First-principles data

Sr2GeO2Se2 in C2/m; PBEsol; theoretical lowest direct bandgap: 1.621 eV
trigonal MgHg5SeTe5 in P3m1, -0.75% strain applied along the [1-100] axis; HSE06; theoretical electronic band gap: 0.18 eV
CoLa2MnO6 in R-3; PBEsol; min. optical phonon freq. at Γ (imag. as negative): 39.60 cm⁻¹
monoclinic RbNaZn3O4 in Cm; HSE06; theoretical lowest direct bandgap: 2.900 eV
monoclinic InAl7As7P in Cm; PET-MAD-S 1.6 (machine-learned potential); volume per atom: 23.2 Å3/atom
cubic Ag2HfSO6 in Fm-3m, pressure: 2.5 GPa; r2SCANh; theoretical lowest direct bandgap: 4.060 eV
Ru6Rh4CuNi in P3m1; PET-OMat-S (machine-learned potential); isotropic shear modulus μ (Hill approximation): 117.7 GPa; Young's modulus (Voigt–Reuss–Hill average): 304.9 GPa; elastic stiffness coefficient c11: 444.2 GPa; elastic stiffness coefficient c12: 158.6 GPa; elastic stiffness coefficient c13: 147.5 GPa; elastic stiffness coefficient c33: 437.2 GPa
monoclinic AlGaSe2 in Cm; HSE06+D3 (remark: doubtful); average electron effective mass: 0.45 m₀
ilmenite-type magnesium metastannate; HSE06@PBE; theoretical electronic band gap: 4.45 eV [measured: MgSnO3 (phase not stated): optical gap = 3.38 eV (film, direct allowed, spray-deposited from 1:1 Mg:Sn solution, annealed at 500 C, Tauc plot)]
cubic AgTlGeF6 in F-43m; PET-MAD-S 1.6 (machine-learned potential); incompressibility: 49 GPa
Li4IrAuIn2 in P-6m2; r²SCAN; calculated density: 7.476 g/cm³; mean NN distance: 2.566 Å; length of lattice vector a: 4.635 Å; unit cell dimension c: 7.720 Å; mean distance d_avg of the 11 nearest atoms from the Li site: 2.900 Å
CoAuCuSn3 in P-3m1; MACE-MPA-0 (machine-learned potential); isotropic shear modulus μ (Hill approximation): 31.06 GPa; Young's modulus (Voigt–Reuss–Hill average): 83.23 GPa; elastic stiffness coefficient c11: 120.6 GPa; elastic stiffness coefficient c12: 73.96 GPa; elastic stiffness coefficient c13: 61.01 GPa; elastic stiffness coefficient c33: 147.9 GPa
stannite Cu2ZnGeS4 in I-42m; PBEsol; 50th-percentile optical transition energy: 4.260 eV
C13H12N2O2 in P-1, +2.4% biaxial strain in the (001) plane; LDA; average electron effective mass: 7.67 m₀
GaAl3N2As2 in Cm, -1.5% biaxial strain in the (010) plane, other dimensions held; TASK; theoretical lowest direct bandgap: 1.185 eV
tetragonal Co2FeSi in P42/mmc; BEEF-vdW; volume per atom: 11.1 Å3/atom